Calculations on neutral fluorine at an interstitial site in glaserite-type K₃Mo₂NaO₈ [P3̄m1] (calculated in a cell of 42 atoms) with r2SCANh yield a computed widest gap near the Fermi level of 2.767 eV, a computed gap between filled and empty levels of 2.767 eV, a net spin moment of the cell of 1 μB and a largest spin moment on one atom of 0.717 μB. Calculations on KGeCl3 [P-1] with DFT-r2SCAN yield a computed widest gap near the Fermi level of 3.950 eV and a computed gap between filled and empty levels of 3.950 eV. Calculations on an iodine substitutional on tellurium (3-fold site) in Ge₂Se₃Sn₂Te [Pm] (1 of 4 replaced) with r2SCAN+rVV10 yield a computed widest gap near the Fermi level of 0.698 eV and a computed gap between filled and empty levels of 0.000 eV. Experimentally, undoped Gd2O3 (bixbyite, Ia-3) has a band gap of 5.3 eV. Calculations on a zirconium substitutional on gadolinium in A-type Gd₂O₃ (1 of 12 replaced) with B1WC yield a computed widest gap near the Fermi level of 4.605 eV and a computed gap between filled and empty levels of 0.000 eV.